Simulation summary

| Formula | Space group | Theory | Result | observed |
|---|---|---|---|---|
| La4Ir2I3 | P-3m1 | vdW-DF3-opt2 | density 7.44 g/cm3; decomposition energy (negative if stable) 27 meV per atom; D(E_F) 0.61 per eV per atom | - |
| Mg2HgCdS4 | I-42m | r2SCAN+rVV10 | density 4.28 g/cm3; decomposition energy (negative if stable) 43 meV per atom; cohesion energy 3.30 eV/atom | - |
| Mn6AlGe | P4/mmm | r2SCAN meta-GGA | density 6.39 g/cm3; decomposition energy (negative if stable) 4 meV per atom; cohesion energy 3.52 eV/atom; D(E_F) 0.49 per eV per atom | - |
| Co13Pt3 | P-6m2 | DFT (PBEsol) | density 12.30 g/cm3; decomposition energy (negative if stable) 32 meV per atom; D(E_F) 0.96 per eV per atom | - |
| double perovskite Ba2ScNbO6 | - | r2SCAN meta-GGA | density 6.04 g/cm3; decomposition energy (negative if stable) -88 meV per atom; cohesion energy 6.58 eV/atom | - |
| LaMoO3 | Pnma | r2SCAN+U | density 6.98 g/cm3; decomposition energy (negative if stable) -72 meV per atom | - |
| KNbO3 | Amm2 | r2SCAN meta-GGA | density 4.59 g/cm3; decomposition energy (negative if stable) -65 meV per atom; cohesion energy 5.94 eV/atom | density = 4.617 g/cm³ (orthorhombic) |
| Ti3O3N2 | Cmcm | r2SCAN meta-GGA | density 3.99 g/cm3; decomposition energy (negative if stable) 14 meV per atom; cohesion energy 6.62 eV/atom | - |
| perovskite TlCrO3 | - | r2SCAN+U+rVV10 | density 9.20 g/cm3; decomposition energy (negative if stable) 7 meV per atom | - |
| schafarzikite-type CoSb2O4 | - | r2SCAN meta-GGA | density 5.65 g/cm3; decomposition energy (negative if stable) 12 meV per atom; cohesion energy 4.37 eV/atom | - |
| AsTeS2 | P1 | r2SCAN+rVV10 | density 3.81 g/cm3; decomposition energy (negative if stable) 63 meV per atom; cohesion energy 2.97 eV/atom | - |
| titanium phosphide | Fm-3m | r2SCAN meta-GGA | density 4.23 g/cm3; decomposition energy (negative if stable) 97 meV per atom; cohesion energy 5.25 eV/atom; D(E_F) 0.63 per eV per atom | TiP (hexagonal, P63/mmc): density = 4.27 g/cm³ (theoretical density) |
| Ag2GeSeS2 | Cc | r2SCAN meta-GGA | density 5.11 g/cm3; cohesion energy 3.28 eV/atom | - |
| OsGa3 | P42/mnm | r2SCAN meta-GGA | density 9.30 g/cm3; decomposition energy (negative if stable) -144 meV per atom; cohesion energy 4.45 eV/atom | - |
| Zr5Sn3 | P63/mcm | r2SCAN+rVV10 | density 7.47 g/cm3; decomposition energy (negative if stable) -30 meV per atom; cohesion energy 5.71 eV/atom; D(E_F) 0.48 per eV per atom | - |
| TiNiIr2 | Cmmm | r2SCAN meta-GGA | density 15.21 g/cm3; decomposition energy (negative if stable) -3 meV per atom; cohesion energy 6.57 eV/atom; D(E_F) 0.52 per eV per atom | - |
| ZnInGaTe4 | I-4 | r2SCAN+rVV10 | density 5.70 g/cm3; decomposition energy (negative if stable) 3 meV per atom; cohesion energy 2.94 eV/atom | - |
| KHg2Cl5 | P21/m | r2SCAN+rVV10 | density 4.73 g/cm3; decomposition energy (negative if stable) 19 meV per atom; cohesion energy 2.33 eV/atom | - |
| Ni2TaGa | Fm-3m | r2SCAN meta-GGA | density 11.77 g/cm3; decomposition energy (negative if stable) 37 meV per atom; cohesion energy 5.39 eV/atom; D(E_F) 0.48 per eV per atom | - |
| Y3InS6 | Pnnm | r2SCAN meta-GGA | density 4.45 g/cm3; decomposition energy (negative if stable) 12 meV per atom; cohesion energy 5.24 eV/atom | - |
| Ca7SiN6 | Pbcn | r2SCAN meta-GGA | density 3.07 g/cm3; decomposition energy (negative if stable) -12 meV per atom; cohesion energy 4.59 eV/atom | - |
| CaCu2In | Pmma | r2SCAN meta-GGA | density 6.12 g/cm3; decomposition energy (negative if stable) 28 meV per atom; cohesion energy 3.35 eV/atom; D(E_F) 0.39 per eV per atom | - |
| RbNi4Sb2 | R-3m | r2SCAN meta-GGA | density 6.76 g/cm3; decomposition energy (negative if stable) 13 meV per atom; cohesion energy 3.70 eV/atom; D(E_F) 0.67 per eV per atom | - |
| TiSn3O8 | Immm | r2SCAN+rVV10 | density 6.35 g/cm3; decomposition energy (negative if stable) 26 meV per atom; cohesion energy 5.46 eV/atom | - |